Calculated properties

GGA-PBEsol predicts that ScYAl2N4 in Pm has a heat of formation of -1.43 eV atom⁻¹.

PET-OMat-S+D3(BJ) (machine-learned potential) predicts that Al2AsSb in R3m has a heat of formation of -0.20 eV atom⁻¹.

GGA-PBE gives TiSiC2 in P3m1 (P3m1 order with 12% unlike pairs) a heat of formation of -0.19 eV atom⁻¹.

GGA-PBE predicts that Li2PbSb2O7 in I4/mmm has a heat of formation of -1.46 eV atom⁻¹.

GGA-PBE gives Ca2TiReO6 in Fm-3m (remark: doubtful: it includes the strain energy of another functional's geometry) a heat of formation of -2.56 eV atom⁻¹.

LAK gives ordered Ge0.25Si0.75O2 in P-4m2 (remark: doubtful: it includes the strain energy of another functional's geometry) a heat of formation of -2.67 eV atom⁻¹.

r²SCAN predicts that Zr3TiO8 in Pmm2 (remark: doubtful: it includes the strain energy of another functional's geometry) has a heat of formation of -3.61 eV atom⁻¹.

MACE-MPA-0 (machine-learned potential) gives SbO2 (diantimony tetroxide) in Fm-3m a heat of formation of -1.22 eV atom⁻¹. As measured, Sb2O4 (phase not stated) has a formation enthalpy of -209 kcal/mol.

r²SCAN predicts that La4PdCoO8 in C2/m (remark: doubtful: it includes the strain energy of another functional's geometry) has a heat of formation of -2.77 eV atom⁻¹.

r²SCAN predicts that SiCO4 in P2_1 has a heat of formation of -1.95 eV atom⁻¹.

GGA-PBEsol predicts that Sr2NbRuO6 in I4/m has a heat of formation of -2.56 eV atom⁻¹.

GGA-PBEsol gives HfSnO4 in P-4m2 a heat of formation of -2.57 eV atom⁻¹.

GGA-PBEsol predicts that HfPb5C3Ge3 in P3m1 has a heat of formation of 0.96 eV atom⁻¹.

PBE+U gives BaCr2F8 in I422 a heat of formation of -3.14 eV atom⁻¹.

GGA-PBE predicts that Ruddlesden–Popper Li2SrTa2O7 in I4/mmm has a heat of formation of -2.80 eV atom⁻¹.

GGA-PBE predicts that CuPtNiGa in F-43m has a heat of formation of -0.33 eV atom⁻¹.

PW91 predicts that ZrHf5C6 in C2/m has a heat of formation of -1.04 eV atom⁻¹.

GGA-PBE predicts that a two-dimensional crystal of ordered Mo0.75W0.25Te2 (remark: doubtful) has a heat of formation of -0.23 eV atom⁻¹.

r²SCAN+rVV10 predicts that Sn4SSe3 in Cc (remark: doubtful: the k-mesh, or the interpolation on it, may be too coarse) has a heat of formation of -0.49 eV atom⁻¹.

r²SCAN gives CoCu in P-6m2 a heat of formation of 0.11 eV atom⁻¹.

GGA-PBEsol gives LaNbO4 in Cmmm a heat of formation of -2.95 eV atom⁻¹.

r²SCAN gives Sc2PCl3 in P4/mmm (remark: doubtful: it includes the strain energy of another functional's geometry) a heat of formation of -1.87 eV atom⁻¹.

PET-OMat-S (machine-learned potential) predicts that HfCoPtSi2 in Cmme has a heat of formation of -0.76 eV atom⁻¹.

DFT-LDA gives WReS2Se2 in P3m1 (remark: doubtful: it includes the strain energy of another functional's geometry) a heat of formation of -0.53 eV atom⁻¹.

r²SCAN gives ScIn2AlO6 in R3 (remark: doubtful: it includes the strain energy of another functional's geometry) a heat of formation of -2.69 eV atom⁻¹.

MACE-MPA-0 (machine-learned potential) predicts that HfP2S6 in Fdd2 has a heat of formation of -0.70 eV atom⁻¹.

PET-OMat-S (machine-learned potential) gives Co3PdSi8 in Pmmm a heat of formation of -0.40 eV atom⁻¹.

r²SCAN predicts that MoReS4 in P-6m2 (remark: doubtful: it includes the strain energy of another functional's geometry) has a heat of formation of -0.63 eV atom⁻¹.

GGA-PBEsol predicts that HfTi2TaO8 in Imm2 has a heat of formation of -3.17 eV atom⁻¹.

PET-OMat-S (machine-learned potential) gives PtPdGa2 in P4/mmm a heat of formation of -0.52 eV atom⁻¹.

RPBE+D3 predicts that ordered P2S1.5Se1.5 in Cm (remark: doubtful: it includes the strain energy of another functional's geometry) has a heat of formation of -0.01 eV atom⁻¹.

GGA-PBEsol gives zinc-blende SiGe in F-43m a heat of formation of 0.03 eV atom⁻¹.